Calculated properties

γ′-Ni3Al, (001) in-plane biaxial strain of +1.6%, no out-of-plane cell relaxation | EAM (force field) | strain energy Es 7.161 meV atom⁻¹ | mean biaxial stress (tension positive) 6.353 GPa
BaCaNi [P21/m], +2% uniaxial strain along [100] | DFT (LDA) | strain energy Es 0.801 meV atom⁻¹ | applied uniaxial stress (σ > 0 for tension) 0.429 GPa
Sc3GeSe2 [Immm, no. 71], +1.5% strain applied along the [100] axis | MACE-MPA-0 (machine-learned potential) | strain energy Es 1.486 meV atom⁻¹ | applied uniaxial stress (σ > 0 for tension) 1.518 GPa
ordered Mg0.25Cd0.75S [P-43m, no. 215], (001) in-plane biaxial strain of -2.4%, no out-of-plane cell relaxation | MS2 | strain energy Es 13.23 meV atom⁻¹ | mean biaxial stress (tension positive) -3.517 GPa
Si7C [Amm2, no. 38], biaxially strained by -1% in the (010) plane | MACE-MPA-0 (machine-learned potential) | strain energy Es 1.682 meV atom⁻¹ | mean biaxial stress (tension positive) -1.515 GPa
ZnTe, -1.6% strain applied along the [111] axis | DFT (r2SCAN) | strain energy Es 1.901 meV atom⁻¹ | applied uniaxial stress (σ > 0 for tension) -1.327 GPa
CdHg2ZnTeS3 [Amm2, no. 38], strained +2.25% in shear between [010] and [001] | DFT (PBEsol) | strain energy Es 1.128 meV atom⁻¹ | shear stress component 0.626 GPa
Y4Se3SCl4 [Fmm2], +2.25% shear strain between [100] and [001] | rVV10 | strain energy Es 0.278 meV atom⁻¹ | shear stress component 0.142 GPa
In2Ga2S3Se [R3m, no. 160], (0001) in-plane biaxial strain of +2%, no out-of-plane cell relaxation | r²SCAN+D3(BJ)+SOC | strain energy Es 7.013 meV atom⁻¹ | mean biaxial stress (tension positive) 2.180 GPa
BeS [P-3m1, no. 164], biaxially strained by -1% in the (0001) plane | r²SCAN+D3(BJ) | strain energy Es 2.219 meV atom⁻¹ | mean biaxial stress (tension positive) -2.326 GPa
MgYAuGa [F-43m, no. 216], -1% strain applied along the [110] axis | DFT (r2SCAN) | strain energy Es 0.603 meV atom⁻¹ | applied uniaxial stress (σ > 0 for tension) -0.892 GPa
HfZrTiS6 [P3m1, no. 156], -1.5% strain applied along the [11-20] axis | PET-OMat-S+D3(BJ) (machine-learned potential) | strain energy Es 1.826 meV atom⁻¹ | applied uniaxial stress (σ > 0 for tension) -1.919 GPa
CsKWO2F4 [Cm, no. 8], biaxially strained by +1.5% in the (001) plane | PET-OMat-S (machine-learned potential) (remark: doubtful: it relaxed to a cell whose proportions differ from the given one's by over 8%) | strain energy Es 1.383 meV atom⁻¹ | mean biaxial stress (tension positive) 0.402 GPa
weberite-type La3TaO7, +0.5% strain applied along the [100] axis | DFT (PBEsol) | strain energy Es 0.200 meV atom⁻¹ | applied uniaxial stress (σ > 0 for tension) 0.880 GPa
ordered Ba0.5Sr0.5F [R-3m, no. 166], (0001) in-plane biaxial strain of +3%, no out-of-plane cell relaxation | PET-MAD-S 1.6 (machine-learned potential) | strain energy Es 12.17 meV atom⁻¹ | mean biaxial stress (tension positive) 2.127 GPa
Ge5SSe2Te2 [R3m, no. 160], biaxially strained by +2% in the (0001) plane | PET-OMat-S (machine-learned potential) | strain energy Es 4.144 meV atom⁻¹ | mean biaxial stress (tension positive) 1.338 GPa
wurtzite GaN [P63mc], +3% biaxial strain in the (11-20) plane, other dimensions held | DFT (r2SCAN) | strain energy Es 28.64 meV atom⁻¹ | mean biaxial stress (tension positive) 12.64 GPa
ordered Si0.5Ge0.5 [R-3m, no. 166], biaxially strained by -1.5% in the (0001) plane | GFN1-xTB (tight binding) | strain energy Es 5.597 meV atom⁻¹ | mean biaxial stress (tension positive) -2.646 GPa
InSiTe3 [P-31m, no. 162], uniaxial ε_[1-100] = -2.4%, ε⊥ = 0 | rVV10 | strain energy Es 4.287 meV atom⁻¹ | applied uniaxial stress (σ > 0 for tension) -1.839 GPa
2H-AgAlO2, biaxially strained by +1.5% in the (11-20) plane | DFT (r2SCAN) | strain energy Es 6.533 meV atom⁻¹ | mean biaxial stress (tension positive) 6.148 GPa
Pb2Fe2OS2F2 [I4/mmm, no. 139], biaxially strained by -3% in the (001) plane | PET-OMat-S (machine-learned potential) | strain energy Es 17.61 meV atom⁻¹ | mean biaxial stress (tension positive) -5.573 GPa
HgZn3S2Se2 [Pm, no. 6], +3% strain applied along the [100] axis | SOGGA | strain energy Es 5.961 meV atom⁻¹ | applied uniaxial stress (σ > 0 for tension) 2.990 GPa
L12 VPd3, biaxially strained by +1.6% in the (111) plane | MEAM (force field) (remark: not the ground state) | strain energy Es 7.448 meV atom⁻¹ | mean biaxial stress (tension positive) 4.892 GPa
Al3AsSb2 [P3m1], -2.4% biaxial strain in the (0001) plane | DFT (LDA) | strain energy Es 12.93 meV atom⁻¹ | mean biaxial stress (tension positive) -3.378 GPa
IrPtSn4 [P4/mmm, no. 123], biaxially strained by +1.6% in the (001) plane | r²SCAN+SOC (remark: doubtful) | strain energy Es 4.908 meV atom⁻¹
orthorhombic SrZrO3 [Pnma, no. 62], strained +4.5% in shear between [010] and [100] | DFT (r2SCAN) | strain energy Es 8.240 meV atom⁻¹ | shear stress component 4.219 GPa
PbSnSe2 [P4/mmm, no. 123], biaxially strained by -1.6% in the (001) plane | DFT (PBEsol) | strain energy Es 7.068 meV atom⁻¹ | mean biaxial stress (tension positive) -2.666 GPa
Ta2O5 [Cmmm, no. 65], strained +3.6% in shear between [100] and [010] | DFT (r2SCAN) | strain energy Es 0.877 meV atom⁻¹ | shear stress component 0.575 GPa
Zr2SnS2Se4 [P3m1, no. 156], +2.4% strain applied along the [11-20] axis | r²SCAN+D3(BJ) | strain energy Es 4.859 meV atom⁻¹ | applied uniaxial stress (σ > 0 for tension) 2.568 GPa
RbCdYBr5Cl [P1, no. 1], +1% strain applied along the [001] axis | MACE-MPA-0 (machine-learned potential) | strain energy Es 0.104 meV atom⁻¹ | applied uniaxial stress (σ > 0 for tension) 0.086 GPa
Sr4Te3 [R-3m], -2% uniaxial strain along [11-20] | DFT (r2SCAN) | strain energy Es 2.010 meV atom⁻¹ | applied uniaxial stress (σ > 0 for tension) -0.791 GPa
Fe4HfSi3 [P4/mmm, no. 123], biaxially strained by -1% in the (001) plane | DFT (PBEsol) | strain energy Es 3.193 meV atom⁻¹ | mean biaxial stress (tension positive) -4.423 GPa